compound & case & functional & remark & relative energy vs. the polar state [meV per 8-atom cell] \\
\hline
ML TiOCl$_{2}$ (structure type: NbOI$_{2}$) & antipolar configuration, cell rows with alternating polarization, in-plane lattice fixed to the polar form & DFT-LDA & not checked against measurements & 1.1 \\